DFT results

PBE0-D3(BJ)//ωB97X-D3(BJ) run on exchange reaction HfCl4(g) + AlH3(g) → HfHCl3(g) + AlH2Cl(g) (remark: not checked against measurements) finished: ΔrH(298 K) = 36.5 kJ mol⁻¹
RPBE//PBE0-D3(BJ) run on gas-phase reaction IrCl(CO)3 → IrCl(CO)2 + CO (remark: not checked against measurements) finished: ΔrH(298 K) = 115.1 kJ mol⁻¹